At the HSE06-D3(BJ)//r2SCAN+rVV10 level, the etch step *Ga + *NH2 + HF(g) → *Ga-F + NH3(g) (HF turning NH2 into NH3; once the site has reacted with 1 HF) on F/H-terminated GaN(10-10) (one F per surface Ga, one H per surface N) (in-plane cell area of 0.99 nm²) (remark: not checked against measurements; a better way to the gas may need less; includes a rearrangement after desorption) shows a desorption energy E_des of the volatile product of 0.71 eV. At the RPBE//r2SCAN+rVV10 level, the etch step *TiBr3 + *Br → TiBr4(g) (the Ti is an adatom, and takes Br from the terrace) on Ti(0001) with 3.4 Br per nm² on its terrace (1.19 nm² cell) (remark: not checked against measurements; its electronic state is in doubt; r2SCAN+rVV10's magnetism here may be an artefact) shows a ΔE_des of the gaseous product of 3.48 eV.